Relaxed structures from a DFT study of Ni on Ag's site at the 1/2⟨110⟩ edge dislocation in Ag (Fm-3m)

They can include metastable forms and reference structures, such as a clean host or a free molecule. Learned potentials proposed many of the starting structures, and made any amorphous part.

The defect in the dipole's cell (Ag743Ni), relaxed in PBEsol with the first 504 atoms held:
744
Lattice="44.7243 0 0 0.0742 28.0606 2.4825 0 0 9.93" pbc="T T T"
Ag 2.851 1.278 0.74
Ag 17.828 1.309 0.727
Ag 5.831 1.37 0.713
Ag 8.823 1.406 0.7
Ag 11.834 1.407 0.698
Ag 14.84 1.382 0.706
Ag 21.371 8.113 0.733
Ag 35.686 0.871 0.828
Ag 38.652 0.923 0.821
Ag 41.619 1.02 0.801
Ag 44.594 1.149 0.772
Ag 20.813 1.187 0.76
Ag 2.205 8.219 0.763
Ag 18.615 8.267 0.823
Ag 4.942 8.344 0.886
Ag 15.89 8.344 0.969
Ag 7.666 8.354 1.034
Ag 10.408 8.318 1.119
Ag 13.159 8.323 1.093
Ag 7.291 3.689 1.427
Ag 10.323 3.689 1.405
Ag 13.361 3.683 1.412
Ag 16.388 3.652 1.448
Ag 22.384 3.413 1.539
Ag 1.283 3.509 1.516
Ag 19.396 3.549 1.497
Ag 4.277 3.631 1.471
Ag 34.165 10.188 1.512
Ag 36.99 10.206 1.524
Ag 39.812 10.262 1.542
Ag 28.304 3.215 1.581
Ag 31.247 3.175 1.585
Ag 34.188 3.17 1.587
Ag 37.128 3.201 1.586
Ag 25.353 3.294 1.567
Ag 40.073 3.27 1.574
Ag 43.03 3.377 1.551
Ag 42.62 10.367 1.566
Ag 0.684 10.513 1.605
Ag 20.121 10.562 1.635
Ag 39.712 17.345 1.584
Ag 3.462 10.659 1.667
Ag 6.243 10.733 1.748
Ag 17.342 10.686 1.708
Ag 42.49 17.479 1.653
Ag 0.55 17.631 1.697
Ag 3.353 17.748 1.724
Ag 6.171 17.817 1.743
Ag 14.646 17.824 1.748
Ag 9.02 10.729 1.817
Ag 11.79 10.718 1.832
Ag 14.562 10.723 1.789
Ag 8.997 17.844 1.758
Ag 11.822 17.844 1.761
Ag 8.808 5.973 2.09
Ag 11.844 5.965 2.076
Ag 14.892 5.957 2.115
Ag 17.975 5.896 2.209
Ag 5.738 5.956 2.161
Ag 41.464 5.625 2.344
Ag 23.972 5.651 2.331
Ag 44.409 5.737 2.311
Ag 21.005 5.773 2.288
Ag 2.676 5.865 2.253
Ag 29.819 5.511 2.363
Ag 32.726 5.492 2.366
Ag 35.631 5.503 2.367
Ag 38.542 5.545 2.361
Ag 26.904 5.562 2.354
Ag 38.371 12.588 2.378
Ag 41.173 12.672 2.41
Ag 43.964 12.809 2.443
Ag 7.437 27.154 2.445
Ag 10.408 27.176 2.444
Ag 13.383 27.163 2.445
Ag 2.026 12.96 2.481
Ag 4.818 13.067 2.527
Ag 40.976 19.775 2.482
Ag 40.269 26.726 2.541
Ag 43.249 26.849 2.509
Ag 1.503 26.981 2.479
Ag 4.472 27.089 2.455
Ag 16.354 27.112 2.452
Ag 7.614 13.105 2.576
Ag 10.404 13.104 2.605
Ag 13.193 13.098 2.594
Ag 15.985 13.076 2.55
Ag 43.745 19.926 2.555
Ag 1.839 20.052 2.575
Ag 4.688 20.14 2.578
Ag 7.549 20.188 2.581
Ag 10.413 20.203 2.584
Ag 13.275 20.193 2.583
Ag 37.287 26.649 2.564
Ag 1.36 1.215 3.238
Ag 4.34 1.331 3.207
Ag 19.32 1.252 3.226
Ag 7.325 1.394 3.187
Ag 10.328 1.41 3.181
Ag 13.339 1.399 3.183
Ag 16.335 1.353 3.197
Ag 31.307 7.837 3.17
Ag 34.17 7.833 3.171
Ag 25.595 7.933 3.179
Ag 28.447 7.867 3.174
Ag 37.033 7.854 3.174
Ag 39.893 7.911 3.177
Ag 22.768 8.042 3.195
Ag 42.737 8.008 3.181
Ag 0.821 8.142 3.21
Ag 39.749 14.986 3.238
Ag 34.2 0.86 3.31
Ag 37.169 0.891 3.308
Ag 40.134 0.966 3.295
Ag 43.105 1.082 3.269
Ag 19.987 8.192 3.252
Ag 3.578 8.291 3.299
Ag 42.539 15.107 3.282
Ag 0.601 15.26 3.319
Ag 17.251 8.322 3.375
Ag 6.304 8.363 3.445
Ag 3.395 15.386 3.351
Ag 6.198 15.457 3.383
Ag 9.004 15.478 3.409
Ag 11.808 15.476 3.415
Ag 14.612 15.46 3.395
Ag 0.195 22.325 3.434
Ag 3.134 22.431 3.405
Ag 6.052 22.502 3.391
Ag 8.961 22.537 3.387
Ag 11.866 22.54 3.388
Ag 14.774 22.515 3.392
Ag 14.527 8.338 3.522
Ag 41.941 22.197 3.485
Ag 9.034 8.334 3.572
Ag 11.785 8.315 3.603
Ag 38.895 22.092 3.571
Ag 5.781 3.67 3.93
Ag 8.806 3.692 3.894
Ag 11.843 3.686 3.887
Ag 14.876 3.675 3.91
Ag 23.871 3.349 4.037
Ag 41.549 3.32 4.047
Ag 44.516 3.442 4.017
Ag 20.892 3.481 4.002
Ag 2.778 3.575 3.977
Ag 17.894 3.609 3.955
Ag 35.578 10.193 3.999
Ag 38.402 10.228 4.015
Ag 41.218 10.309 4.035
Ag 26.83 3.249 4.058
Ag 29.776 3.19 4.066
Ag 32.718 3.168 4.068
Ag 35.658 3.181 4.069
Ag 38.599 3.23 4.064
Ag 44.016 10.436 4.065
Ag 2.073 10.59 4.115
Ag 41.101 17.405 4.104
Ag 18.733 10.634 4.151
Ag 4.852 10.708 4.189
Ag 15.952 10.715 4.233
Ag 43.88 17.557 4.16
Ag 1.949 17.695 4.195
Ag 4.76 17.789 4.216
Ag 7.584 17.835 4.234
Ag 10.41 17.846 4.244
Ag 13.234 17.837 4.239
Ag 43.327 24.556 4.23
Ag 1.575 24.684 4.197
Ag 4.529 24.784 4.176
Ag 7.472 24.844 4.168
Ag 16.298 24.805 4.175
Ag 10.412 24.866 4.168
Ag 13.353 24.854 4.169
Ag 7.633 10.738 4.27
Ag 10.406 10.721 4.314
Ag 13.175 10.72 4.3
Ag 40.337 24.427 4.273
Ag 16.433 5.937 4.64
Ag 7.278 5.972 4.6
Ag 10.327 5.968 4.559
Ag 13.363 5.963 4.571
Ag 19.499 5.839 4.736
Ag 4.199 5.92 4.693
Ag 28.363 5.532 4.842
Ag 31.273 5.498 4.847
Ag 34.178 5.494 4.849
Ag 37.086 5.52 4.848
Ag 25.441 5.602 4.827
Ag 40.001 5.581 4.837
Ag 22.495 5.708 4.795
Ag 42.932 5.678 4.812
Ag 1.173 5.801 4.769
Ag 36.968 12.568 4.845
Ag 39.773 12.623 4.877
Ag 42.57 12.736 4.909
Ag 0.633 12.886 4.944
Ag 39.609 19.711 4.902
Ag 2.988 27.04 4.948
Ag 5.954 27.127 4.931
Ag 14.869 27.143 4.93
Ag 17.839 27.069 4.942
Ag 8.922 27.17 4.926
Ag 11.896 27.174 4.927
Ag 3.421 13.022 4.986
Ag 17.383 13.045 5.007
Ag 6.216 13.094 5.035
Ag 42.354 19.851 5.01
Ag 38.779 26.68 5.037
Ag 41.759 26.784 5.008
Ag 44.739 26.916 4.976
Ag 9.01 13.107 5.078
Ag 11.798 13.101 5.087
Ag 14.588 13.092 5.058
Ag 0.425 19.994 5.052
Ag 3.261 20.101 5.06
Ag 6.118 20.168 5.062
Ag 8.981 20.199 5.065
Ag 11.844 20.201 5.067
Ag 14.705 20.178 5.064
Ag 44.594 1.149 5.736
Ag 20.813 1.187 5.725
Ag 2.851 1.278 5.705
Ag 17.828 1.309 5.692
Ag 5.831 1.37 5.678
Ag 8.823 1.406 5.665
Ag 11.834 1.407 5.663
Ag 14.84 1.382 5.671
Ag 29.877 7.848 5.654
Ag 32.739 7.832 5.652
Ag 35.602 7.84 5.655
Ag 27.019 7.895 5.659
Ag 38.464 7.878 5.658
Ag 24.177 7.982 5.667
Ag 41.318 7.954 5.66
Ag 21.371 8.113 5.698
Ag 44.147 8.07 5.673
Ag 2.206 8.219 5.728
Ag 38.352 14.95 5.695
Ag 41.145 15.039 5.744
Ag 35.686 0.87 5.793
Ag 38.651 0.923 5.786
Ag 41.619 1.02 5.766
Ag 18.615 8.267 5.788
Ag 43.932 15.184 5.784
Ag 1.997 15.329 5.818
Ag 4.796 15.429 5.849
Ag 4.942 8.344 5.851
Ag 15.89 8.344 5.934
Ag 16.013 15.44 5.86
Ag 7.601 15.472 5.88
Ag 10.407 15.479 5.898
Ag 13.21 15.471 5.89
Ag 43.437 22.262 5.939
Ag 1.668 22.382 5.9
Ag 4.594 22.471 5.879
Ag 7.507 22.523 5.871
Ag 10.414 22.542 5.87
Ag 13.32 22.531 5.872
Ag 7.666 8.354 5.999
Ag 40.428 22.137 6.005
Ag 10.408 8.318 6.084
Ag 13.159 8.323 6.058
Ag 4.277 3.631 6.436
Ag 7.291 3.689 6.392
Ag 10.324 3.689 6.37
Ag 13.361 3.683 6.378
Ag 16.388 3.652 6.413
Ag 28.304 3.215 6.546
Ag 25.353 3.294 6.532
Ag 40.073 3.27 6.54
Ag 22.384 3.413 6.504
Ag 43.03 3.377 6.516
Ag 1.283 3.509 6.481
Ag 19.396 3.549 6.462
Ag 34.165 10.188 6.477
Ag 36.99 10.206 6.489
Ag 39.812 10.262 6.507
Ag 42.62 10.367 6.531
Ag 39.712 17.345 6.549
Ag 31.247 3.175 6.55
Ag 34.188 3.17 6.552
Ag 37.128 3.201 6.55
Ag 0.684 10.512 6.57
Ag 20.121 10.562 6.6
Ag 3.462 10.659 6.632
Ag 42.49 17.479 6.618
Ag 8.942 24.859 6.65
Ag 6.243 10.733 6.713
Ag 17.343 10.687 6.673
Ag 0.55 17.631 6.662
Ag 3.353 17.748 6.689
Ag 6.171 17.817 6.708
Ag 8.997 17.844 6.723
Ag 11.822 17.844 6.725
Ag 14.646 17.824 6.713
Ag 41.834 24.489 6.733
Ag 0.092 24.622 6.695
Ag 3.054 24.738 6.667
Ag 6.001 24.819 6.653
Ag 14.825 24.834 6.654
Ag 11.883 24.864 6.651
Ag 9.02 10.73 6.781
Ag 11.79 10.718 6.797
Ag 14.563 10.723 6.754
Ag 38.835 24.379 6.779
Ag 11.843 5.965 7.041
Ag 5.738 5.956 7.126
Ag 8.807 5.973 7.055
Ag 14.893 5.957 7.08
Ag 2.676 5.865 7.218
Ag 17.974 5.896 7.174
Ag 29.819 5.511 7.328
Ag 32.726 5.492 7.331
Ag 35.631 5.503 7.332
Ag 38.542 5.546 7.326
Ag 26.904 5.562 7.319
Ag 41.464 5.625 7.309
Ag 23.972 5.651 7.296
Ag 44.409 5.737 7.276
Ag 21.005 5.773 7.252
Ag 38.371 12.589 7.343
Ag 41.173 12.673 7.375
Ag 43.964 12.809 7.408
Ag 2.026 12.96 7.446
Ag 40.976 19.775 7.447
Ag 1.503 26.981 7.444
Ag 4.472 27.089 7.42
Ag 16.354 27.112 7.416
Ag 7.437 27.154 7.41
Ag 10.408 27.176 7.409
Ag 13.383 27.163 7.411
Ag 4.818 13.067 7.492
Ag 7.614 13.105 7.541
Ag 15.985 13.076 7.515
Ag 43.745 19.926 7.52
Ag 1.839 20.052 7.54
Ag 4.688 20.14 7.543
Ag 7.549 20.188 7.546
Ag 10.413 20.203 7.549
Ag 13.275 20.193 7.548
Ag 37.287 26.649 7.529
Ag 40.269 26.726 7.506
Ag 43.249 26.849 7.474
Ag 10.404 13.104 7.57
Ag 13.192 13.098 7.559
Ag 10.327 1.41 8.146
Ag 13.339 1.398 8.148
Ag 31.307 7.837 8.135
Ag 34.17 7.833 8.136
Ag 25.595 7.933 8.144
Ag 28.447 7.867 8.139
Ag 37.033 7.854 8.139
Ag 39.893 7.911 8.141
Ag 42.737 8.008 8.146
Ag 43.105 1.082 8.234
Ag 1.36 1.215 8.203
Ag 4.34 1.331 8.172
Ag 19.32 1.252 8.191
Ag 7.325 1.394 8.152
Ag 16.335 1.353 8.162
Ag 22.768 8.043 8.16
Ag 0.821 8.142 8.175
Ag 19.987 8.192 8.217
Ag 39.749 14.986 8.203
Ag 42.539 15.107 8.247
Ag 34.2 0.86 8.275
Ag 37.169 0.891 8.273
Ag 40.134 0.966 8.26
Ag 3.578 8.291 8.264
Ag 17.251 8.322 8.34
Ag 0.601 15.26 8.284
Ag 3.395 15.386 8.316
Ag 6.198 15.457 8.348
Ag 6.304 8.363 8.41
Ag 9.004 15.478 8.374
Ag 11.808 15.476 8.38
Ag 14.612 15.46 8.36
Ag 41.941 22.198 8.45
Ag 0.196 22.325 8.399
Ag 3.134 22.43 8.37
Ag 6.052 22.502 8.356
Ag 8.961 22.537 8.352
Ag 11.866 22.54 8.353
Ag 14.774 22.515 8.357
Ag 9.034 8.333 8.537
Ag 14.527 8.338 8.487
Ag 38.895 22.092 8.536
Ag 11.785 8.315 8.568
Ag 2.778 3.575 8.942
Ag 17.894 3.609 8.92
Ag 5.782 3.67 8.895
Ag 8.805 3.692 8.86
Ag 11.843 3.686 8.852
Ag 14.877 3.675 8.874
Ag 26.83 3.249 9.023
Ag 29.776 3.19 9.031
Ag 32.718 3.168 9.033
Ag 35.658 3.181 9.034
Ag 38.599 3.23 9.029
Ag 23.871 3.349 9.002
Ag 41.55 3.319 9.012
Ag 44.516 3.442 8.982
Ag 20.893 3.481 8.967
Ag 35.578 10.193 8.964
Ag 38.402 10.228 8.98
Ag 41.218 10.309 9
Ag 44.016 10.436 9.03
Ag 2.073 10.59 9.08
Ag 18.732 10.634 9.116
Ag 41.101 17.405 9.068
Ag 43.88 17.557 9.124
Ag 4.529 24.783 9.141
Ag 7.472 24.844 9.133
Ag 16.298 24.805 9.14
Ag 10.413 24.866 9.133
Ag 13.353 24.854 9.134
Ag 4.852 10.708 9.154
Ag 7.633 10.737 9.235
Ag 15.952 10.715 9.198
Ag 1.949 17.695 9.159
Ag 4.761 17.789 9.18
Ag 7.584 17.835 9.198
Ag 10.41 17.847 9.208
Ag 13.234 17.837 9.203
Ag 40.337 24.427 9.238
Ag 43.327 24.556 9.195
Ag 1.575 24.684 9.162
Ag 10.405 10.721 9.279
Ag 13.175 10.721 9.265
Ag 10.328 5.968 9.524
Ag 13.363 5.963 9.535
Ag 16.434 5.937 9.606
Ag 7.278 5.973 9.566
Ag 1.173 5.801 9.734
Ag 19.5 5.839 9.701
Ag 4.199 5.92 9.658
Ag 28.363 5.532 9.807
Ag 31.273 5.498 9.812
Ag 34.178 5.494 9.814
Ag 37.086 5.52 9.813
Ag 25.441 5.602 9.792
Ag 40.001 5.581 9.802
Ag 22.495 5.708 9.76
Ag 42.932 5.678 9.777
Ag 36.968 12.568 9.81
Ag 39.773 12.623 9.842
Ag 42.57 12.736 9.874
Ag 0.633 12.886 9.909
Ag 39.609 19.711 9.866
Ag 44.739 26.916 9.94
Ag 2.988 27.04 9.912
Ag 5.954 27.127 9.895
Ag 14.869 27.143 9.894
Ag 17.839 27.069 9.906
Ag 8.921 27.17 9.89
Ag 11.896 27.174 9.892
Ag 3.421 13.022 9.951
Ag 17.383 13.045 9.972
Ag 6.216 13.094 10
Ag 9.01 13.106 10.043
Ag 14.588 13.092 10.023
Ag 42.354 19.851 9.974
Ag 0.425 19.994 10.016
Ag 3.261 20.101 10.024
Ag 6.118 20.168 10.026
Ag 8.981 20.199 10.029
Ag 11.844 20.201 10.031
Ag 14.705 20.178 10.028
Ag 38.779 26.68 10.001
Ag 41.759 26.784 9.972
Ag 11.798 13.101 10.052
Ag 29.877 7.848 10.619
Ag 32.739 7.832 10.617
Ag 35.602 7.84 10.62
Ag 27.019 7.895 10.624
Ag 38.464 7.878 10.623
Ag 24.177 7.982 10.632
Ag 41.318 7.954 10.625
Ag 44.147 8.07 10.638
Ag 38.352 14.95 10.66
Ag 41.145 15.039 10.708
Ag 43.932 15.184 10.748
Ag 1.997 15.329 10.782
Ag 4.796 15.429 10.813
Ag 16.014 15.439 10.824
Ag 7.601 15.472 10.844
Ag 4.595 22.471 10.843
Ag 7.507 22.523 10.835
Ag 10.414 22.542 10.834
Ag 13.32 22.531 10.836
Ag 10.406 15.479 10.862
Ag 13.21 15.471 10.854
Ag 43.437 22.262 10.903
Ag 1.668 22.382 10.864
Ag 40.428 22.137 10.969
Ag 3.054 24.739 11.631
Ag 6.002 24.819 11.617
Ag 14.825 24.834 11.618
Ag 8.943 24.859 11.614
Ag 11.883 24.864 11.615
Ag 38.835 24.379 11.743
Ag 41.834 24.489 11.697
Ag 0.092 24.622 11.659
Ag 26.769 0.938 0.817
Ag 29.735 0.876 0.826
Ag 32.709 0.856 0.826
Ag 23.799 1.048 0.792
Ag 28.517 10.225 1.528
Ag 31.339 10.195 1.513
Ag 25.703 10.293 1.552
Ag 22.904 10.41 1.585
Ag 25.853 17.416 1.595
Ag 23.072 17.531 1.662
Ag 20.281 17.67 1.703
Ag 17.47 17.77 1.729
Ag 32.74 19.723 2.142
Ag 29.949 19.722 2.201
Ag 35.506 19.691 2.203
Ag 32.761 12.559 2.337
Ag 35.565 12.559 2.349
Ag 38.241 19.675 2.344
Ag 27.155 12.62 2.384
Ag 29.957 12.576 2.351
Ag 24.357 12.715 2.421
Ni 27.313 19.63 2.351
Ag 21.568 12.855 2.458
Ag 18.78 12.997 2.5
Ag 24.673 19.823 2.496
Ag 25.298 26.739 2.534
Ag 22.306 26.885 2.5
Ag 19.326 27.015 2.47
Ag 21.848 19.965 2.56
Ag 19.002 20.08 2.576
Ag 16.141 20.154 2.579
Ag 31.265 26.621 2.568
Ag 34.284 26.623 2.57
Ag 28.272 26.65 2.562
Ag 31.373 14.939 3.15
Ag 34.161 14.93 3.151
Ag 36.953 14.933 3.187
Ag 25.79 15.028 3.24
Ag 28.582 14.963 3.187
Ag 28.25 0.902 3.307
Ag 31.221 0.861 3.309
Ag 25.283 0.989 3.289
Ag 22.308 1.115 3.258
Ag 22.999 15.149 3.288
Ag 20.212 15.3 3.327
Ag 17.416 15.408 3.361
Ag 20.632 22.355 3.425
Ag 17.694 22.453 3.401
Ag 26.672 22.003 3.522
Ag 23.607 22.221 3.471
Ag 29.748 22.084 3.654
Ag 32.778 22.071 3.676
Ag 35.817 22.06 3.652
Ag 30.001 17.317 3.946
Ag 32.768 17.32 3.916
Ag 35.54 17.301 3.948
Ag 29.927 10.206 4.001
Ag 32.752 10.189 3.993
Ag 24.301 10.344 4.049
Ag 27.108 10.252 4.021
Ag 38.32 17.31 4.024
Ag 27.226 17.366 3.999
Ag 21.511 10.483 4.09
Ag 24.443 17.436 4.108
Ag 21.669 17.598 4.166
Ag 18.874 17.724 4.199
Ag 16.059 17.802 4.221
Ag 22.229 24.586 4.218
Ag 19.254 24.714 4.19
Ag 28.208 24.342 4.31
Ag 34.297 24.344 4.344
Ag 25.239 24.42 4.253
Ag 31.256 24.351 4.344
Ag 37.327 24.351 4.318
Ag 31.377 19.723 4.629
Ag 34.137 19.712 4.64
Ag 28.629 19.712 4.676
Ag 28.556 12.589 4.848
Ag 31.36 12.562 4.823
Ag 34.163 12.555 4.823
Ag 36.879 19.673 4.751
Ag 25.754 12.656 4.884
Ag 22.96 12.777 4.922
Ag 25.956 19.711 4.903
Ag 20.175 12.931 4.962
Ag 23.218 19.885 5.02
Ag 26.78 26.691 5.033
Ag 23.807 26.805 4.994
Ag 20.818 26.95 4.965
Ag 20.414 20.026 5.052
Ag 17.569 20.122 5.06
Ag 29.762 26.633 5.05
Ag 32.779 26.625 5.054
Ag 35.79 26.632 5.051
Ag 29.979 14.941 5.647
Ag 32.768 14.932 5.628
Ag 35.557 14.928 5.648
Ag 27.185 14.983 5.689
Ag 24.392 15.072 5.749
Ag 26.768 0.941 5.784
Ag 29.736 0.878 5.792
Ag 32.71 0.856 5.791
Ag 23.795 1.052 5.758
Ag 21.607 15.227 5.792
Ag 18.815 15.361 5.827
Ag 22.113 22.294 5.926
Ag 19.159 22.409 5.894
Ag 16.232 22.488 5.877
Ag 25.131 22.149 5.984
Ag 28.196 22.074 6.094
Ag 37.353 22.066 6.1
Ag 31.262 22.072 6.157
Ag 34.294 22.064 6.153
Ag 28.61 17.323 6.447
Ag 31.386 17.316 6.404
Ag 34.155 17.31 6.408
Ag 28.517 10.222 6.492
Ag 31.339 10.194 6.478
Ag 25.702 10.29 6.517
Ag 36.93 17.297 6.465
Ag 25.834 17.37 6.549
Ag 22.903 10.408 6.55
Ag 23.062 17.521 6.627
Ag 20.275 17.668 6.669
Ag 17.468 17.769 6.694
Ag 23.727 24.515 6.713
Ag 20.738 24.655 6.684
Ag 17.774 24.764 6.663
Ag 29.733 24.344 6.817
Ag 32.779 24.347 6.831
Ag 35.815 24.342 6.817
Ag 26.719 24.392 6.777
Ag 30.015 19.705 7.139
Ag 32.765 19.72 7.104
Ag 35.515 19.691 7.169
Ag 27.154 12.614 7.347
Ag 29.957 12.57 7.315
Ag 32.761 12.556 7.302
Ag 35.565 12.558 7.315
Ag 27.309 19.693 7.316
Ag 38.244 19.675 7.31
Ag 24.356 12.709 7.387
Ag 21.569 12.857 7.424
Ag 19.328 27.014 7.434
Ag 18.781 12.998 7.466
Ag 24.598 19.81 7.479
Ag 21.821 19.964 7.528
Ag 18.994 20.08 7.542
Ag 16.139 20.155 7.545
Ag 31.27 26.625 7.535
Ag 34.287 26.625 7.537
Ag 28.272 26.657 7.531
Ag 25.29 26.751 7.5
Ag 22.311 26.882 7.461
Ag 31.373 14.934 8.116
Ag 34.16 14.929 8.117
Ag 28.581 14.951 8.148
Ag 22.305 1.119 8.225
Ag 36.953 14.933 8.153
Ag 25.788 15.015 8.206
Ag 28.252 0.901 8.272
Ag 31.222 0.861 8.274
Ag 25.285 0.989 8.255
Ag 23.003 15.153 8.257
Ag 20.215 15.302 8.293
Ag 17.417 15.408 8.326
Ag 23.601 22.234 8.431
Ag 20.629 22.358 8.39
Ag 17.692 22.454 8.366
Ag 26.637 22.106 8.524
Ag 29.719 22.055 8.624
Ag 32.775 22.067 8.642
Ag 35.817 22.06 8.618
Ag 29.998 17.307 8.902
Ag 32.768 17.316 8.882
Ag 35.539 17.301 8.914
Ag 29.927 10.206 8.966
Ag 32.751 10.19 8.958
Ag 24.301 10.345 9.015
Ag 27.108 10.252 8.987
Ag 27.223 17.328 8.983
Ag 38.32 17.31 8.99
Ag 21.511 10.486 9.056
Ag 24.456 17.451 9.08
Ag 21.677 17.603 9.134
Ag 18.877 17.726 9.166
Ag 16.06 17.802 9.187
Ag 25.214 24.457 9.23
Ag 22.225 24.593 9.182
Ag 19.252 24.716 9.154
Ag 28.222 24.343 9.289
Ag 31.252 24.339 9.307
Ag 34.297 24.343 9.311
Ag 37.327 24.351 9.283
Ag 31.386 19.715 9.598
Ag 34.14 19.71 9.608
Ag 28.663 19.658 9.727
Ag 36.881 19.674 9.717
Ag 28.555 12.592 9.814
Ag 31.357 12.565 9.79
Ag 34.162 12.557 9.788
Ag 25.755 12.659 9.852
Ag 22.963 12.784 9.889
Ag 20.176 12.933 9.927
Ag 25.994 19.752 9.944
Ag 20.816 26.953 9.93
Ag 23.232 19.898 9.993
Ag 20.419 20.029 10.022
Ag 17.571 20.123 10.026
Ag 29.768 26.632 10.015
Ag 32.778 26.621 10.018
Ag 35.789 26.631 10.017
Ag 26.784 26.691 10
Ag 23.798 26.818 9.965
Ag 32.762 14.938 10.595
Ag 35.554 14.929 10.614
Ag 29.972 14.955 10.615
Ag 27.185 14.989 10.664
Ag 24.399 15.092 10.718
Ag 21.611 15.232 10.758
Ag 18.817 15.362 10.792
Ag 16.232 22.488 10.842
Ag 22.107 22.301 10.892
Ag 19.157 22.41 10.859
Ag 25.098 22.178 10.951
Ag 28.151 21.986 11.085
Ag 31.253 22.062 11.115
Ag 34.291 22.063 11.119
Ag 37.352 22.067 11.065
Ag 31.37 17.331 11.372
Ag 34.146 17.313 11.373
Ag 36.926 17.297 11.431
Ag 28.594 17.355 11.439
Ag 17.773 24.765 11.628
Ag 26.728 24.367 11.738
Ag 23.715 24.524 11.69
Ag 20.734 24.658 11.65
Ag 29.721 24.326 11.771
Ag 32.771 24.343 11.793
Ag 35.813 24.342 11.782
